Calculated properties

r²SCAN+U predicts that Co₄InO₈ [F4̄3m, No. 216] has a calculated density of 5.82 g/cm^3 and a ΔE vs. competing phases of 109 meV atom⁻¹. r2SCAN gives AuGaBr₄ [C222₁, No. 20] a calculated density of 4.43 g/cm^3, a ΔE vs. competing phases of 23 meV atom⁻¹ and a cohesive energy (E_coh) of 2.59 eV atom⁻¹. r2SCAN predicts that Ca(ClO₄)₂ [P4̄2m, No. 111] has a calculated density of 2.59 g/cm^3, a ΔE vs. competing phases of 115 meV atom⁻¹ and a cohesive energy (E_coh) of 3.14 eV atom⁻¹. Measurements on Ca(ClO4)2 (Pbca) find a density of 2.65 g/cm³ (298 K). r2SCAN predicts that Mg2AsI [R-3m] has a calculated density of 4.15 g/cm^3, a ΔE vs. competing phases of 84 meV atom⁻¹ and a cohesive energy (E_coh) of 2.76 eV atom⁻¹. r²SCAN+rVV10 predicts that Rb2HfS3 [P63/mcm] has a calculated density of 4.45 g/cm^3, a ΔE vs. competing phases of 54 meV atom⁻¹ and a cohesive energy (E_coh) of 4.61 eV atom⁻¹. PBE gives BaCaGe [Pnma, No. 62] a calculated density of 4.10 g/cm^3, a ΔE vs. competing phases of -30 meV atom⁻¹ and a cohesive energy (E_coh) of 3.10 eV atom⁻¹. r2SCAN gives K4Te2(CO3) [Pmmn] a calculated density of 3.03 g/cm^3, a ΔE vs. competing phases of 104 meV atom⁻¹ and a cohesive energy (E_coh) of 3.86 eV atom⁻¹. HSE06 gives Cd₂F [P3̄m1, No. 164] a calculated density of 7.31 g/cm^3 and a ΔE vs. competing phases of 256 meV atom⁻¹. r²SCAN+U gives NiPd₂F₆ [P312, No. 149] a calculated density of 5.56 g/cm^3 and a ΔE vs. competing phases of 27 meV atom⁻¹. r2SCAN gives Na₃CoF₆ [P2₁/c, No. 14] a calculated density of 3.46 g/cm^3 and a cohesive energy (E_coh) of 4.05 eV atom⁻¹. PBE predicts that YMgNiAl₃ [Cmcm, No. 63] has a calculated density of 3.83 g/cm^3, a ΔE vs. competing phases of -3 meV atom⁻¹, a cohesive energy (E_coh) of 3.96 eV atom⁻¹ and a DOS at the Fermi level of 0.34 per eV per atom. r²SCANh gives La₂Be₃H₁₂ [Im3̄m, No. 229] a calculated density of 3.02 g/cm^3. r2SCAN predicts that NaTbO2 [C2] has a calculated density of 6.55 g/cm^3. PBE predicts that NiS₂ [P2₁/c, No. 14] has a calculated density of 3.42 g/cm^3 and a cohesive energy (E_coh) of 3.89 eV atom⁻¹. Experiment gives NiS2 (vaesite, Pa-3) a density of 4.435 g/cm³ (298 K, X-ray cell volume). r²SCAN+U predicts that Co₄Fe₅Ge₃O₁₆ [Cm, No. 8] has a calculated density of 5.54 g/cm^3. r2SCAN gives Li₈GeO₆ [P6₃cm, No. 185] a calculated density of 2.69 g/cm^3, a ΔE vs. competing phases of 4 meV atom⁻¹ and a cohesive energy (E_coh) of 4.31 eV atom⁻¹. PBE gives LiYAs [P63/mmc] a calculated density of 4.92 g/cm^3, a ΔE vs. competing phases of 53 meV atom⁻¹, a cohesive energy (E_coh) of 3.91 eV atom⁻¹ and a DOS at the Fermi level of 0.66 per eV per atom. r2SCAN gives CsRbS [F-43m] a calculated density of 3.25 g/cm^3 and a ΔE vs. competing phases of 22 meV atom⁻¹. r²SCAN+rVV10 gives LiPt2Zn [I4/mmm] a calculated density of 14.27 g/cm^3, a ΔE vs. competing phases of 14 meV atom⁻¹, a cohesive energy (E_coh) of 4.49 eV atom⁻¹ and a DOS at the Fermi level of 0.27 per eV per atom. r²SCAN+rVV10 gives CoF2 [P42/mnm] a calculated density of 4.70 g/cm^3, a ΔE vs. competing phases of -321 meV atom⁻¹ and a cohesive energy (E_coh) of 4.51 eV atom⁻¹. Measurements on CoF2 (P42/mnm) find a density of 4.46 g/cm³ (298 K) and a cohesive energy of 4.37 eV per atom (heats of formation). PBE predicts that Rb₃Y₂H₈ [I4/mmm, No. 139] has a calculated density of 3.22 g/cm^3, a ΔE vs. competing phases of 88 meV atom⁻¹, a cohesive energy (E_coh) of 2.56 eV atom⁻¹ and a DOS at the Fermi level of 0.19 per eV per atom. PBE gives Lu₇Ni₃ [P6₃mc, No. 186] a calculated density of 10.02 g/cm^3, a cohesive energy (E_coh) of 4.63 eV atom⁻¹ and a DOS at the Fermi level of 1.48 per eV per atom. r2SCAN predicts that VRe3Ru2 [P-62m] has a calculated density of 15.91 g/cm^3, a cohesive energy (E_coh) of 6.66 eV atom⁻¹ and a DOS at the Fermi level of 1.134 per eV per atom. PBE predicts that AlB2-type HoB₂ has a calculated density of 8.67 g/cm^3, a ΔE vs. competing phases of -29 meV atom⁻¹ and a DOS at the Fermi level of 0.32 per eV per atom. In experiments on it, the density is 8.72 g/cm³ (hexagonal).